Relaxed structures from a DFT study of Ca on Ga's site next to a vacancy of O in Ga2O3 (C2/m)

They can include metastable forms and reference structures, such as a clean host or a free molecule. Learned potentials proposed many of the starting structures, and made any amorphous part.

A periodic cell (CaGa67O101, charge -1), relaxed in HSE06:
169
Lattice="-3.3507 -4.5598 -11.2842 -1.3888 -12.1593 5.641 -10.8679 6.0797 -5.6454" pbc="T T T"
Ga -13.524 -1.518 -15.262
Ga -13.521 1.522 -15.265
O -13.057 -4.565 -13.497
O -13.071 -1.52 -13.491
O -13.068 1.52 -13.493
Ga -10.183 -3.001 -12.946
Ga -10.17 0.101 -12.941
O -9.191 -4.532 -12.678
O -9.214 -1.467 -12.658
Ga -13.407 -6.085 -12.343
Ga -13.409 -3.045 -12.336
Ga -13.405 0.003 -12.334
O -11.511 -6.09 -11.663
O -5.385 -4.556 -11.657
O -11.529 -3.03 -11.656
O -11.521 0.014 -11.651
O -13.572 -7.602 -10.949
O -7.429 -6.074 -10.947
O -13.572 -4.564 -10.935
O -7.447 -3.043 -10.92
O -13.575 -1.52 -10.926
Ga -11.674 -7.601 -10.258
Ga -5.539 -3.029 -10.25
Ga -11.684 1.519 -10.251
Ga -11.692 -10.634 -10.232
Ga -5.549 -6.077 -10.231
Ga -11.694 -4.567 -10.239
Ga -11.69 -1.527 -10.239
O -9.789 -4.544 -9.974
O -3.633 -6.078 -9.927
O -9.782 -1.524 -9.919
O -9.787 1.5 -9.903
O -9.75 -7.603 -9.788
Ga -8.769 -6.037 -9.653
Ga -8.766 -9.17 -9.65
Ga -8.794 -3.042 -9.623
Ga -8.787 -0.011 -9.626
O -12.027 -12.147 -9.075
O -12.045 -9.113 -9.111
O -5.879 -7.597 -9.069
O -12.046 -6.088 -9.113
O -5.846 -4.542 -9.099
O -12.026 -3.055 -9.081
O -5.885 -1.517 -9.083
O -12.033 -0.009 -9.086
O -11.994 3.045 -9.081
O -8.198 -9.336 -7.952
O -8.198 -5.868 -7.957
O -8.353 -3.007 -7.85
O -8.356 -12.196 -7.844
O -8.341 0 -7.848
Ga -5.449 -10.646 -7.31
Ga -11.578 -8.878 -7.32
Ga -5.425 -7.601 -7.279
Ga -11.577 -6.322 -7.322
Ga -5.444 -4.556 -7.312
Ga -11.557 -3.143 -7.308
Ga -5.435 -1.517 -7.306
Ga -11.568 -0.044 -7.315
Ga -11.559 3.019 -7.303
O -4.447 -12.167 -7.029
O -10.61 -10.498 -7.036
O -4.442 -9.135 -7.028
O -4.44 -6.068 -7.027
O -10.608 -4.703 -7.04
O -4.445 -3.035 -7.019
O -10.599 -1.577 -7.023
O -10.588 1.489 -7.013
O -10.574 4.547 -7.031
Ga -8.687 -13.687 -6.678
Ga -8.674 -10.662 -6.691
Ca -8.76 -7.601 -6.748
Ga -8.671 -4.541 -6.697
Ga -2.539 -3.042 -6.685
Ga -8.684 -1.514 -6.687
Ga -8.674 1.515 -6.685
O -6.776 -13.691 -6.008
O -6.755 -10.684 -5.992
O -12.929 -9.12 -5.996
O -12.927 -6.08 -5.996
O -6.753 -4.518 -5.998
O -6.778 -1.505 -6.011
O -6.782 1.52 -6.006
O -6.655 -7.601 -5.907
O -8.837 -12.189 -5.28
O -2.707 -4.559 -5.278
O -8.834 -3.013 -5.29
O -2.709 -1.518 -5.277
O -8.837 0.004 -5.281
O -8.833 3.039 -5.275
O -8.804 -9.285 -5.203
O -8.803 -5.915 -5.206
Ga -6.929 -12.155 -4.599
Ga -6.934 -9.121 -4.589
Ga -13.063 -7.605 -4.617
Ga -6.935 -6.077 -4.592
Ga -6.933 -3.038 -4.61
Ga -6.943 0.006 -4.601
Ga -6.948 3.049 -4.588
O -11.087 -7.602 -4.406
O -5.014 -15.193 -4.279
O -5.012 -12.171 -4.268
O -11.172 -4.546 -4.264
O -5.024 -3.026 -4.263
O -11.154 -1.521 -4.281
O -5.035 0.009 -4.269
O -11.156 1.523 -4.278
O -5.017 -9.131 -4.244
O -5.02 -6.068 -4.244
Ga -4.02 -13.682 -3.981
Ga -4.034 -10.648 -3.975
Ga -10.166 -9.153 -3.976
Ga -4.05 -7.599 -3.981
Ga -10.163 -6.053 -3.977
Ga -4.043 -4.549 -3.98
Ga -10.167 -3.038 -3.991
Ga -4.042 -1.508 -3.985
Ga -10.179 0.001 -3.982
O -7.242 -10.656 -3.418
O -7.304 -7.598 -3.417
O -7.24 -4.535 -3.426
O -7.275 -1.515 -3.446
O -7.288 1.527 -3.439
O -3.575 -13.681 -2.204
O -3.591 -10.641 -2.197
O -9.744 -9.123 -2.197
O -3.584 -7.6 -2.205
O -9.734 -6.083 -2.201
O -3.576 -4.546 -2.209
O -9.709 -3.043 -2.219
O -3.582 -1.512 -2.213
O -3.595 1.522 -2.203
Ga -6.826 -7.592 -1.654
Ga -6.805 -4.545 -1.659
Ga -6.819 -1.501 -1.674
Ga -6.812 -10.639 -1.648
O -5.831 -12.163 -1.358
O -5.837 -9.111 -1.356
O -5.827 -6.074 -1.376
O -11.967 -4.564 -1.38
O -5.834 -3.018 -1.328
Ga -3.915 -6.077 -1.056
Ga -10.055 -4.556 -1.052
Ga -3.913 -3.032 -1.052
Ga -3.925 0.003 -1.051
Ga -3.922 -12.161 -1.04
Ga -3.924 -9.118 -1.046
Ga -10.057 -7.601 -1.042
O -2.037 -9.135 -0.366
O -8.177 -7.604 -0.366
O -2.037 -6.089 -0.371
O -8.157 -4.549 -0.375
O -2.031 -3.038 -0.359
O -4.078 -4.559 0.339
O -4.098 -10.635 0.371
O -4.088 -7.602 0.367
O -10.222 -6.081 0.355
Ga -2.203 -10.648 1.036
Ga -2.196 -7.611 1.036
Ga -2.202 -4.561 1.054
O -6.436 -6.104 1.317
O -6.429 -9.12 1.369
Ga -5.437 -10.632 1.664
Ga -5.435 -7.603 1.663
O -2.516 -12.176 2.202
O -2.549 -9.126 2.201
O -2.502 -6.095 2.188
Ga -2.08 -12.168 3.979
Ga -2.089 -9.125 3.974

A periodic cell (CaGa67O101, net moment 1 μB), relaxed in HSE06:
169
Lattice="-3.3507 -4.5598 -11.2842 -1.3888 -12.1593 5.641 -10.8679 6.0797 -5.6454" pbc="T T T"
Ga -13.517 1.51 -15.269
O -13.044 -4.57 -13.5
O -13.064 -1.521 -13.497
O -13.045 1.524 -13.496
Ga -10.176 -0.006 -12.958
Ga -10.173 -3.047 -12.947
O -9.176 -4.564 -12.675
O -9.188 -1.524 -12.647
Ga -13.396 -6.087 -12.342
Ga -13.39 -3.048 -12.345
Ga -13.392 0.006 -12.338
O -11.509 -6.091 -11.659
O -5.381 -4.557 -11.652
O -11.523 -3.033 -11.661
O -11.511 0 -11.656
O -13.565 -7.604 -10.942
O -7.428 -6.079 -10.95
O -13.567 -4.56 -10.944
O -7.437 -3.053 -10.914
O -13.574 -1.514 -10.932
Ga -11.694 -10.647 -10.266
Ga -11.695 -4.544 -10.257
Ga -11.685 -7.596 -10.241
Ga -5.556 -6.089 -10.223
Ga -5.53 -3.053 -10.239
Ga -11.699 -1.518 -10.241
Ga -11.699 1.523 -10.234
O -9.798 -4.523 -9.975
O -9.76 -7.582 -9.852
O -3.641 -6.091 -9.912
O -9.794 -1.528 -9.91
O -9.78 1.506 -9.926
Ga -8.76 -9.127 -9.66
Ga -8.78 -6.017 -9.671
Ga -8.787 -3.036 -9.613
Ga -8.832 -0.017 -9.567
O -12.023 -12.162 -9.088
O -12.077 -9.144 -9.128
O -12.076 -6.054 -9.125
O -5.845 -4.557 -9.094
O -12.051 -3.03 -9.086
O -5.869 -1.542 -9.066
O -12.027 0.004 -9.081
O -12.009 3.049 -9.078
O -5.916 -7.618 -9.044
O -8.201 -5.828 -7.981
O -8.366 -12.165 -7.798
O -8.336 -2.979 -7.845
O -8.325 0.015 -7.823
Ga -5.435 -13.682 -7.303
Ga -5.429 -10.653 -7.314
Ga -11.679 -9.138 -7.345
Ga -5.36 -7.601 -7.279
Ga -11.658 -6.05 -7.34
Ga -5.451 -4.56 -7.309
Ga -11.578 -3.031 -7.312
Ga -5.437 -1.527 -7.286
Ga -11.578 0.006 -7.303
Ga -11.565 3.043 -7.302
O -10.571 -10.616 -7.057
O -10.795 -7.604 -7.095
O -4.445 -12.165 -7.02
O -4.418 -9.15 -7.031
O -4.422 -6.057 -7.028
O -10.606 -4.561 -7.042
O -4.448 -3.044 -7.012
O -10.592 -1.51 -7.013
O -10.582 1.521 -7.015
O -10.575 4.559 -7.021
Ca -8.669 -7.616 -6.832
Ga -8.667 -13.742 -6.673
Ga -8.67 -4.521 -6.701
Ga -2.556 -3.045 -6.678
Ga -8.678 -1.502 -6.666
Ga -8.669 1.532 -6.673
Ga -8.752 -10.829 -6.468
O -6.807 -10.64 -6.056
O -6.775 -13.678 -5.996
O -12.942 -9.15 -5.987
O -12.941 -6.054 -5.987
O -6.758 -4.525 -5.996
O -6.775 -1.504 -5.995
O -6.771 1.527 -6.004
O -6.62 -7.636 -5.93
O -8.823 -9.3 -5.264
O -2.71 -4.568 -5.277
O -8.837 -3.006 -5.283
O -2.702 -1.519 -5.278
O -8.832 0.011 -5.272
O -8.827 3.035 -5.283
O -8.843 -12.248 -5.2
O -8.805 -5.948 -5.246
Ga -6.902 -12.197 -4.555
Ga -6.909 -9.124 -4.606
Ga -13.056 -7.594 -4.602
Ga -6.944 -6.079 -4.604
Ga -6.937 -3.041 -4.598
Ga -6.937 0 -4.593
Ga -6.936 3.039 -4.601
O -5.008 -15.201 -4.277
O -5 -12.171 -4.277
O -11.126 -7.597 -4.3
O -11.177 -4.548 -4.27
O -5.024 -3.03 -4.264
O -11.175 -1.513 -4.264
O -5.026 0.005 -4.269
O -11.164 1.518 -4.268
O -5.005 -9.143 -4.248
O -5.031 -6.08 -4.248
Ga -4.013 -13.692 -3.975
Ga -4.01 -10.652 -3.97
Ga -10.174 -9.135 -3.984
Ga -4.046 -7.603 -3.983
Ga -10.157 -6.055 -3.997
Ga -4.052 -4.559 -3.984
Ga -10.18 -3.035 -3.991
Ga -4.037 -1.514 -3.983
Ga -10.174 -0.002 -3.98
Ga -10.166 3.034 -3.986
O -7.235 -10.661 -3.447
O -7.313 -7.615 -3.444
O -7.255 -4.548 -3.431
O -7.277 -1.52 -3.44
O -7.275 1.523 -3.439
O -3.57 -13.684 -2.196
O -3.577 -10.647 -2.191
O -9.719 -9.123 -2.211
O -3.588 -7.602 -2.203
O -9.718 -6.075 -2.214
O -3.571 -4.56 -2.215
O -9.713 -3.042 -2.219
O -3.565 -1.526 -2.215
O -3.576 1.505 -2.206
Ga -6.82 -10.641 -1.662
Ga -6.831 -7.6 -1.676
Ga -6.816 -4.556 -1.665
Ga -6.82 -1.523 -1.67
O -5.837 -12.164 -1.371
O -5.842 -9.117 -1.37
O -5.839 -6.084 -1.373
O -11.965 -4.559 -1.379
O -5.831 -3.037 -1.35
Ga -10.056 -7.594 -1.064
Ga -3.927 -6.082 -1.06
Ga -10.052 -4.558 -1.06
Ga -3.914 -3.041 -1.065
Ga -3.913 -0.019 -1.052
Ga -3.937 -12.163 -1.031
Ga -3.933 -9.119 -1.042
O -2.049 -9.107 -0.358
O -8.168 -7.602 -0.371
O -2.045 -6.078 -0.357
O -8.159 -4.558 -0.371
O -2.031 -3.04 -0.348
O -10.227 -6.096 0.342
O -4.082 -4.556 0.322
O -4.104 -10.625 0.368
O -4.101 -7.592 0.377
Ga -2.216 -7.598 1.044
Ga -2.203 -4.559 1.045
Ga -2.215 -10.634 1.052
O -6.417 -9.105 1.391
O -6.427 -6.075 1.368
Ga -5.438 -10.631 1.663
Ga -5.429 -7.585 1.689
O -2.539 -12.162 2.206
O -2.566 -9.112 2.213
O -2.578 -6.07 2.208
Ga -2.08 -12.16 3.977

A periodic cell (CaGa67O101, charge +1), relaxed in HSE06:
169
Lattice="-3.3507 -4.5598 -11.2842 -1.3888 -12.1593 5.641 -10.8679 6.0797 -5.6454" pbc="T T T"
Ga -13.527 1.506 -15.277
O -13.029 -4.579 -13.5
O -13.06 -1.526 -13.502
O -13.043 1.524 -13.51
Ga -10.171 -3.062 -12.938
Ga -10.167 -0.012 -12.944
O -9.184 -4.593 -12.666
O -9.187 -1.535 -12.639
Ga -13.382 0.004 -12.351
Ga -13.389 -6.086 -12.344
Ga -13.383 -3.052 -12.349
O -5.391 -4.575 -11.668
O -11.523 -3.037 -11.657
O -11.508 0.002 -11.654
O -11.509 -6.108 -11.634
O -7.433 -6.109 -10.978
O -13.565 -7.629 -10.942
O -13.565 -4.568 -10.945
O -7.442 -3.067 -10.919
O -13.575 -1.511 -10.938
Ga -5.541 -3.061 -10.25
Ga -11.723 -10.669 -10.217
Ga -11.736 -7.555 -10.176
Ga -5.556 -6.102 -10.24
Ga -11.698 -4.529 -10.247
Ga -11.703 -1.51 -10.238
Ga -11.696 1.529 -10.233
O -9.801 -4.53 -9.974
O -3.639 -6.101 -9.923
O -9.8 -1.529 -9.903
O -9.772 1.511 -9.928
O -9.793 -10.58 -9.847
O -9.776 -7.588 -9.758
Ga -8.767 -6.019 -9.691
Ga -8.791 -3.037 -9.616
Ga -8.845 -0.021 -9.545
O -12.033 -12.171 -9.07
O -12.107 -9.137 -9.114
O -5.935 -7.631 -9.053
O -12.102 -6.028 -9.096
O -5.845 -4.571 -9.115
O -12.059 -3.02 -9.082
O -5.863 -1.555 -9.067
O -12.021 0.014 -9.078
O -12.003 3.055 -9.072
O -8.196 -5.83 -8.002
O -8.375 -12.146 -7.782
O -8.338 -2.977 -7.849
O -8.316 0.016 -7.81
Ga -5.453 -13.678 -7.31
Ga -5.426 -10.661 -7.312
Ga -11.678 -9.137 -7.336
Ga -5.341 -7.607 -7.297
Ga -11.656 -6.041 -7.314
Ga -5.445 -4.564 -7.336
Ga -11.582 -3.02 -7.309
Ga -5.432 -1.527 -7.29
Ga -11.558 0.021 -7.304
Ga -11.524 3.051 -7.305
O -10.562 -10.612 -7.056
O -10.801 -7.6 -7.076
O -4.438 -12.175 -7.026
O -4.41 -9.159 -7.039
Ca -8.667 -7.663 -6.96
O -4.418 -6.061 -7.036
O -10.61 -4.55 -7.041
O -4.449 -3.049 -7.013
O -10.592 -1.502 -7.007
O -10.554 1.527 -7.012
O -10.55 4.577 -7.024
Ga -8.67 -13.751 -6.68
Ga -8.679 -4.531 -6.724
Ga -2.552 -3.045 -6.688
Ga -8.683 -1.502 -6.666
Ga -8.645 1.54 -6.668
Ga -8.773 -10.867 -6.409
O -6.819 -10.634 -6.068
O -6.785 -13.679 -6
O -12.942 -9.147 -5.983
O -6.636 -7.652 -5.974
O -12.949 -6.048 -5.979
O -6.759 -4.532 -6.035
O -6.77 -1.505 -5.994
O -6.761 1.537 -5.998
O -8.826 -9.287 -5.289
O -8.819 -5.995 -5.308
O -2.704 -4.569 -5.298
O -8.843 -3.001 -5.294
O -2.707 -1.521 -5.288
O -8.818 0.006 -5.256
O -8.813 3.045 -5.286
O -8.847 -12.272 -5.17
Ga -6.954 -6.113 -4.698
Ga -6.936 -3.025 -4.665
Ga -6.914 -9.126 -4.616
Ga -13.057 -7.59 -4.601
Ga -6.937 -0.005 -4.571
Ga -6.918 3.037 -4.596
Ga -6.902 -12.206 -4.543
O -5.017 -15.208 -4.295
O -5.001 -12.172 -4.289
O -5.011 -9.147 -4.268
O -11.127 -7.585 -4.276
O -5.055 -6.081 -4.255
O -11.172 -4.55 -4.26
O -5.041 -3.038 -4.254
O -5.028 0.02 -4.276
O -11.164 1.514 -4.267
O -11.175 -1.52 -4.248
Ga -4.032 -13.699 -3.974
Ga -4.012 -10.652 -3.974
Ga -10.17 -9.125 -3.993
Ga -4.058 -7.605 -4.007
Ga -10.133 -6.053 -4.01
Ga -4.056 -4.566 -4.033
Ga -10.17 -3.039 -3.983
Ga -4.053 -1.509 -4.012
Ga -10.173 -0.006 -3.979
Ga -10.155 3.027 -3.994
O -7.33 -4.559 -3.554
O -7.239 -10.659 -3.454
O -7.292 -7.598 -3.45
O -7.245 -1.553 -3.419
O -7.261 1.523 -3.432
O -3.552 -4.568 -2.272
O -3.575 -13.681 -2.203
O -3.589 -10.64 -2.194
O -9.698 -9.114 -2.22
O -3.613 -7.6 -2.22
O -9.666 -6.042 -2.212
O -9.677 -3.065 -2.203
O -3.599 -1.535 -2.239
O -3.587 1.499 -2.212
Ga -6.94 -4.575 -1.842
Ga -6.82 -10.632 -1.667
Ga -6.825 -7.582 -1.673
Ga -6.818 -1.56 -1.641
O -5.841 -12.159 -1.38
O -5.847 -9.101 -1.374
O -11.984 -4.557 -1.391
O -5.87 -6.01 -1.316
O -5.867 -3.146 -1.248
Ga -10.031 -7.588 -1.078
Ga -3.875 -6.08 -1.109
Ga -3.842 -3.054 -1.126
Ga -3.92 -0.026 -1.061
Ga -3.942 -12.158 -1.036
Ga -3.941 -9.117 -1.039
Ga -10.102 -4.558 -1.045
O -2.056 -9.094 -0.36
O -8.16 -7.583 -0.363
O -2.033 -6.064 -0.361
O -2.011 -3.047 -0.363
O -8.006 -4.55 -0.3
O -4.089 -4.552 0.243
O -10.217 -6.066 0.333
O -4.11 -10.614 0.362
O -4.106 -7.559 0.363
Ga -5.87 -4.502 0.622
Ga -2.217 -7.596 1.042
Ga -2.218 -10.631 1.053
Ga -2.21 -4.566 1.058
O -6.402 -9.06 1.401
Ga -5.444 -10.606 1.656
Ga -5.409 -7.525 1.7
O -2.556 -12.161 2.202
O -2.581 -9.107 2.207
O -2.592 -6.068 2.21
Ga -2.091 -12.164 3.966

A periodic cell (CaGa67O101, charge +2, net moment 1 μB), relaxed in HSE06:
169
Lattice="-3.3507 -4.5598 -11.2842 -1.3888 -12.1593 5.641 -10.8679 6.0797 -5.6454" pbc="T T T"
Ga -13.501 1.536 -15.286
O -13.059 -1.475 -13.533
O -13.038 1.553 -13.513
O -13.077 -4.561 -13.443
Ga -10.12 -3.02 -13.023
Ga -10.186 0 -12.958
O -9.183 -1.505 -12.664
O -9.227 -4.556 -12.572
Ga -13.428 -2.961 -12.42
Ga -13.393 0.038 -12.359
Ga -13.442 -6.086 -12.29
O -11.511 -2.973 -11.755
O -11.522 0.006 -11.656
O -11.466 -6.09 -11.564
O -5.402 -4.55 -11.615
O -7.458 -6.071 -10.904
O -7.478 -3.065 -10.892
O -13.552 -1.549 -10.938
O -13.481 -7.536 -10.844
O -13.487 -4.662 -10.81
Ga -11.576 -7.828 -10.528
Ga -11.605 -4.361 -10.522
Ga -11.676 1.557 -10.251
Ga -11.687 -10.706 -10.242
Ga -5.55 -6.069 -10.222
Ga -5.561 -3.038 -10.22
Ga -11.695 -1.442 -10.242
O -9.816 -7.586 -9.886
O -3.635 -6.054 -9.924
O -9.794 -1.532 -9.92
O -9.774 1.507 -9.922
O -9.888 -4.606 -9.756
Ga -8.782 -9.129 -9.616
Ga -8.769 -6.091 -9.612
Ga -8.813 -3.051 -9.606
Ga -8.786 -0.011 -9.629
O -12.05 -12.181 -9.089
O -11.985 -9.101 -9.132
O -5.884 -7.59 -9.076
O -5.884 -4.549 -9.063
O -11.997 -3.062 -9.116
O -5.905 -1.521 -9.073
O -12.042 0.033 -9.078
O -12.036 3.059 -9.081
O -8.305 -12.162 -7.856
O -8.303 -9.123 -7.86
O -8.325 -6.064 -7.851
O -8.337 -0.017 -7.851
O -8.379 -3.058 -7.834
Ca -12.091 -6.167 -7.709
Ga -5.448 -13.677 -7.287
Ga -5.442 -10.635 -7.298
Ga -11.509 -9.124 -7.314
Ga -5.446 -7.586 -7.3
Ga -5.375 -4.541 -7.307
Ga -11.637 -2.936 -7.321
Ga -5.436 -1.52 -7.304
Ga -11.574 0.048 -7.303
Ga -11.572 3.059 -7.308
O -10.585 -7.593 -7.082
O -4.46 -12.158 -6.977
O -10.564 -10.663 -7.044
O -4.451 -9.113 -6.997
O -4.427 -6.079 -7.015
O -10.608 -4.506 -6.99
O -4.393 -3.008 -7.043
O -10.595 -1.482 -7.023
O -10.577 1.547 -7.013
O -10.569 4.562 -6.999
Ga -8.669 -13.665 -6.683
Ga -8.656 -10.641 -6.699
Ga -8.734 -7.605 -6.71
Ga -8.574 -4.573 -6.662
Ga -2.488 -3.017 -6.688
Ga -8.681 -1.519 -6.679
Ga -8.667 1.514 -6.709
O -6.79 -13.697 -5.995
O -6.776 -10.646 -6.002
O -12.889 -9.12 -6.025
O -6.784 -7.602 -6.011
O -6.727 -4.55 -6.02
O -6.774 -1.53 -6.008
O -6.779 1.506 -6.022
O -13.022 -6.064 -5.825
O -8.833 -12.172 -5.284
O -8.832 -9.129 -5.296
O -8.81 -6.068 -5.315
O -2.691 -4.558 -5.294
O -8.813 -3.043 -5.28
O -2.741 -1.548 -5.271
O -8.832 -0.013 -5.276
O -8.824 3.038 -5.309
Ga -6.947 -12.164 -4.593
Ga -6.945 -9.128 -4.613
Ga -13.077 -7.564 -4.562
Ga -6.915 -6.115 -4.622
Ga -6.923 -3.047 -4.608
Ga -6.945 -0.015 -4.621
Ga -6.952 3.028 -4.628
O -11.121 -4.546 -4.421
O -5.011 -15.178 -4.265
O -5.027 -12.167 -4.252
O -5.013 -9.142 -4.26
O -11.165 -7.617 -4.278
O -5.006 -6.098 -4.271
O -5.03 -3.06 -4.256
O -11.146 -1.518 -4.255
O -5.042 -0.008 -4.255
O -11.149 1.523 -4.252
Ga -10.181 -6.098 -4.063
Ga -4.031 -13.675 -3.955
Ga -10.171 -9.133 -4.002
Ga -4.025 -7.619 -3.981
Ga -4.02 -4.574 -3.987
Ga -10.152 -3.032 -3.98
Ga -4.06 -1.534 -3.958
Ga -10.162 0.003 -3.963
Ga -10.173 3.06 -4.026
Ga -4.046 -10.651 -3.936
O -7.274 -4.584 -3.483
O -7.288 1.507 -3.472
O -7.285 -10.646 -3.448
O -7.273 -7.614 -3.449
O -7.284 -1.531 -3.429
O -9.74 -6.106 -2.278
O -3.418 -13.589 -2.208
O -3.445 -10.704 -2.188
O -9.701 -9.138 -2.231
O -3.537 -7.629 -2.21
O -3.593 -4.567 -2.201
O -9.729 -3.041 -2.183
O -3.63 -1.519 -2.179
O -3.634 1.52 -2.183
Ga -6.745 -4.609 -1.752
Ga -6.837 -10.644 -1.678
Ga -6.809 -7.629 -1.679
Ga -6.795 -1.533 -1.675
O -5.832 -12.158 -1.385
O -5.81 -9.147 -1.402
O -5.802 -6.122 -1.39
O -11.955 -4.548 -1.36
O -5.852 -3.064 -1.339
Ga -10.047 -7.624 -1.097
Ga -10.064 -4.628 -1.135
Ga -3.918 -9.125 -1.027
Ga -3.901 -6.098 -1.048
Ga -3.918 -3.054 -1.035
Ga -3.931 0.003 -1.023
Ga -3.987 -12.148 -0.909
O -8.147 -4.643 -0.498
O -2.046 -9.107 -0.354
O -8.164 -7.612 -0.39
O -2.037 -6.066 -0.353
O -2.042 -3.028 -0.356
O -10.199 -6.061 0.327
O -4.143 -10.593 0.383
O -4.082 -7.597 0.367
O -4.098 -4.547 0.371
Ga -2.229 -10.664 1.09
Ga -2.195 -7.597 1.063
Ga -2.2 -4.554 1.057
O -6.429 -6.079 1.349
O -6.442 -9.104 1.368
Ga -5.473 -10.627 1.683
Ga -5.431 -7.597 1.658
O -2.513 -9.128 2.214
O -2.529 -6.078 2.211
O -2.569 -12.146 2.293
Ga -2.083 -12.158 4.039

A periodic cell (CaGa67O101, charge +3, net moment 2 μB), relaxed in HSE06:
169
Lattice="-3.3507 -4.5598 -11.2842 -1.3888 -12.1593 5.641 -10.8679 6.0797 -5.6454" pbc="T T T"
Ga -13.5 1.537 -15.287
O -13.05 -1.464 -13.542
O -13.02 1.567 -13.515
O -13.068 -4.563 -13.441
Ga -10.115 -3.027 -13.031
Ga -10.182 -0.022 -12.964
O -9.175 -1.515 -12.668
O -9.224 -4.56 -12.576
Ga -13.405 -2.953 -12.435
Ga -13.375 0.047 -12.361
Ga -13.443 -6.085 -12.29
O -11.506 -2.973 -11.76
O -11.515 0.012 -11.656
O -11.458 -6.094 -11.567
O -5.406 -4.554 -11.618
O -7.465 -6.078 -10.897
O -7.477 -3.064 -10.897
O -13.54 -1.548 -10.942
O -13.487 -7.536 -10.84
O -13.471 -4.69 -10.789
Ga -11.587 -7.813 -10.546
Ga -11.594 -4.359 -10.53
Ga -11.684 -10.711 -10.264
Ga -5.549 -6.07 -10.221
Ga -5.568 -3.041 -10.222
Ga -11.692 -1.443 -10.237
Ga -11.676 1.552 -10.238
O -3.632 -6.051 -9.931
O -9.793 -1.529 -9.922
O -9.77 1.514 -9.938
O -9.875 -7.567 -9.768
O -9.881 -4.599 -9.76
Ga -8.795 -9.116 -9.618
Ga -8.772 -6.082 -9.611
Ga -8.808 -3.044 -9.609
Ga -8.786 -0.008 -9.632
O -12.046 -12.176 -9.096
O -11.995 -9.087 -9.131
O -5.881 -7.587 -9.067
O -5.896 -4.554 -9.062
O -11.994 -3.069 -9.114
O -5.917 -1.522 -9.079
O -12.041 0.034 -9.073
O -12.001 3.073 -9.088
O -8.313 -12.15 -7.859
O -8.338 -0.013 -7.855
O -8.362 -9.096 -7.847
Ca -12.249 -6.073 -7.789
O -8.366 -6.081 -7.836
O -8.386 -3.061 -7.833
Ga -5.449 -13.674 -7.291
Ga -5.432 -10.632 -7.296
Ga -11.617 -9.209 -7.337
Ga -5.387 -7.583 -7.307
Ga -5.381 -4.542 -7.309
Ga -11.627 -2.937 -7.319
Ga -5.453 -1.519 -7.312
Ga -11.576 0.047 -7.295
Ga -11.573 3.061 -7.303
O -4.458 -12.158 -6.976
O -10.577 -10.664 -7.045
O -4.426 -9.12 -6.991
O -10.626 -7.611 -7.014
O -4.405 -6.063 -7.016
O -10.629 -4.538 -7.005
O -4.407 -3.005 -7.043
O -10.594 -1.481 -7.018
O -10.579 1.547 -7.014
O -10.566 4.566 -7.027
Ga -8.663 -13.665 -6.69
Ga -8.659 -10.643 -6.695
Ga -8.583 -7.601 -6.662
Ga -8.583 -4.566 -6.657
Ga -2.517 -3.015 -6.684
Ga -8.682 -1.515 -6.681
Ga -8.671 1.517 -6.718
O -6.792 -13.692 -5.998
O -6.775 -10.633 -6.007
O -12.911 -9.111 -6.027
O -6.728 -7.598 -6.01
O -6.729 -4.558 -6.019
O -6.781 -1.532 -6.008
O -6.787 1.514 -6.03
O -13.023 -6.067 -5.848
O -8.835 -12.159 -5.291
O -8.811 -9.109 -5.306
O -8.791 -6.084 -5.319
O -2.685 -4.546 -5.289
O -8.817 -3.053 -5.281
O -2.751 -1.544 -5.265
O -8.833 -0.012 -5.278
O -8.824 3.044 -5.321
Ga -6.952 -12.166 -4.598
Ga -6.917 -9.139 -4.597
Ga -13.09 -7.556 -4.574
Ga -6.885 -6.102 -4.605
Ga -6.926 -3.045 -4.61
Ga -6.951 -0.013 -4.624
Ga -6.951 3.028 -4.634
O -11.121 -7.614 -4.484
O -11.114 -4.545 -4.433
O -5.021 -15.183 -4.263
O -5.035 -12.166 -4.254
O -4.997 -9.142 -4.258
O -4.988 -6.097 -4.267
O -11.148 -1.514 -4.251
O -5.048 -0.001 -4.26
O -5.034 -3.062 -4.25
O -11.148 1.526 -4.247
Ga -10.172 -6.089 -4.076
Ga -4.046 -13.677 -3.96
Ga -10.162 -9.133 -4.021
Ga -4.006 -7.619 -3.98
Ga -4.012 -4.568 -3.981
Ga -10.155 -3.027 -3.977
Ga -4.077 -1.53 -3.952
Ga -10.16 0.005 -3.961
Ga -10.169 3.063 -4.034
Ga -4.045 -10.657 -3.941
O -7.289 -10.646 -3.45
O -7.257 -7.613 -3.456
O -7.271 -4.582 -3.476
O -7.292 1.511 -3.477
O -7.281 -1.533 -3.431
O -9.72 -9.126 -2.252
O -9.759 -6.115 -2.293
O -3.429 -13.585 -2.21
O -3.434 -10.72 -2.192
O -3.528 -7.63 -2.207
O -3.592 -4.561 -2.194
O -9.729 -3.045 -2.181
O -3.635 -1.521 -2.176
O -3.625 1.519 -2.19
Ga -6.842 -10.642 -1.679
Ga -6.799 -7.631 -1.682
Ga -6.741 -4.609 -1.745
Ga -6.793 -1.535 -1.68
O -5.845 -12.16 -1.389
O -5.803 -9.151 -1.409
O -5.798 -6.122 -1.387
O -11.961 -4.547 -1.359
O -5.863 -3.066 -1.293
Ga -10.049 -7.625 -1.096
Ga -10.073 -4.631 -1.143
Ga -3.913 -9.122 -1.026
Ga -3.898 -6.099 -1.048
Ga -3.92 -3.051 -1.027
Ga -3.932 0.006 -1.026
Ga -4.019 -12.149 -0.891
O -8.149 -4.647 -0.491
O -2.044 -9.113 -0.357
O -8.163 -7.61 -0.402
O -2.042 -3.025 -0.352
O -2.041 -6.061 -0.345
O -10.198 -6.058 0.321
O -4.142 -10.597 0.381
O -4.081 -7.595 0.366
O -4.107 -4.533 0.385
Ga -2.22 -10.657 1.078
Ga -2.198 -7.591 1.069
Ga -2.199 -4.55 1.062
O -6.442 -9.098 1.362
O -6.434 -6.068 1.352
Ga -5.476 -10.622 1.681
Ga -5.433 -7.589 1.654
O -2.512 -9.127 2.21
O -2.537 -6.07 2.218
O -2.533 -12.148 2.277
Ga -2.087 -12.155 4.037
